a TmIn<sub>3</sub>(110) (Pm-3m)/CuInTe<sub>2</sub>(110) (I-42d) junction was studied in r2SCAN+rVV10 (remark: this method failed a lab check: work of separation), where its work of interfacial separation equals 1.48 J m⁻².

a BaMoO<sub>4</sub>(101) (I4<sub>1</sub>/a)/Bi<sub>2</sub>O<sub>2</sub>Se(112) (I4/mmm) junction was studied in r2SCAN+rVV10, where its work of interfacial separation equals 0.688 J m⁻², its d<sub>min</sub> (film–substrate) equals 2.53 Å and its interface dipole Δ equals -1.52 eV.

a GeSe(100) (Pnma)/CuSbS<sub>2</sub>(001) (Pnma) junction, fit 2 was studied in r2SCAN+rVV10, where its work of interfacial separation equals 0.370 J m⁻², its d<sub>min</sub> (film–substrate) equals 2.42 Å and its interface dipole Δ equals -0.237 eV.

Within r2SCAN+rVV10, Fm-3m Pt(111) on R-3 ZnGeO3(0001) (remark: this method failed a lab check: work of separation) is found to have a work of interfacial separation of 1.36 J m⁻².

a Ni<sub>2</sub>Ge(001) (Pnma)/TaB<sub>2</sub>(10-12) (P6/mmm) junction, fit 4 was studied in r2SCAN+rVV10, where its work of interfacial separation equals 4.44 J m⁻², its d<sub>min</sub> (film–substrate) equals 1.94 Å and its work function difference (Ni<sub>2</sub>Ge minus TaB<sub>2</sub>) equals 0.685 eV.

Within r2SCAN+rVV10, an AlAs(110) (F-43m)/SiB<sub>3</sub>(110) (Imma) junction is found to have a work of interfacial separation of 1.77 J m⁻², a d<sub>min</sub> (film–substrate) of 2.04 Å and an interface dipole Δ of 0.762 eV.

Within r2SCAN+rVV10, Fd-3m Si(100) on Pca21 PtGeSe(010) is found to have a work of interfacial separation of 1.83 J m⁻², a d<sub>min</sub> (film–substrate) of 2.32 Å and an interface dipole Δ of -0.315 eV.

R-3m KErS2(10-14) on P212121 BeO2H2(011) was studied in r2SCAN+rVV10, where its work of interfacial separation equals 0.664 J m⁻², its d<sub>min</sub> (film–substrate) equals 2.06 Å and its interface dipole Δ equals -0.161 eV.

Pnma Cr3C2(001) on Imma SiB3(100) was studied in r2SCAN+rVV10 (remark: this method failed a lab check: work of separation), where its work of interfacial separation equals 3.78 J m⁻².

a SnO(001) (P4/nmm)/Ba<sub>3</sub>V<sub>2</sub>O<sub>8</sub>(01-12) (R-3m) junction was studied in r2SCAN+rVV10, where its work of interfacial separation equals 0.312 J m⁻², its d<sub>min</sub> (film–substrate) equals 2.91 Å and its interface dipole Δ equals 0.662 eV.

a BaMg<sub>2</sub>Bi<sub>2</sub>(0001) (P-3m1)/CaBr<sub>2</sub>(110) (Pnnm) junction was studied in r2SCAN+rVV10, where its work of interfacial separation equals 0.266 J m⁻², its d<sub>min</sub> (film–substrate) equals 2.71 Å and its interface dipole Δ equals 0.0887 eV.

Within r2SCAN+rVV10, F-43m TbNiSb(110) on P4/nmm NaMgAs(001), fit 2 is found to have a work of interfacial separation of 0.780 J m⁻², a d<sub>min</sub> (film–substrate) of 2.88 Å and an interface dipole Δ of 1.39 eV.

a RbHoS<sub>2</sub>(0001) (R-3m)/CdS(0001)A (P6<sub>3</sub>mc) junction, fit 2 was studied in r2SCAN+rVV10, where its work of interfacial separation equals 0.222 J m⁻², its d<sub>min</sub> (film–substrate) equals 3.41 Å and its interface dipole Δ equals -2.26 eV.

a Nb(100) (Im-3m)/BaMg<sub>2</sub>Sb<sub>2</sub>(10-11) (P-3m1) junction, fit 3 was studied in r2SCAN+rVV10 (remark: this method failed a lab check: work of separation), where its work of interfacial separation equals 1.58 J m⁻².

a Sb<sub>2</sub>Te(0001) (P-3m1)/TiN(100) (Fm-3m) junction was studied in r2SCAN+rVV10, where its work of interfacial separation equals 0.644 J m⁻², its d<sub>min</sub> (film–substrate) equals 3.03 Å and its work function difference (Sb<sub>2</sub>Te minus TiN) equals 1.52 eV.

Within r2SCAN+rVV10, a W<sub>2</sub>B(211) (I4/mcm)/Ru(0001) (P6<sub>3</sub>/mmc) junction is found to have a work of interfacial separation of 5.78 J m⁻², a d<sub>min</sub> (film–substrate) of 2.14 Å and a work function difference (W<sub>2</sub>B minus Ru) of -0.301 eV.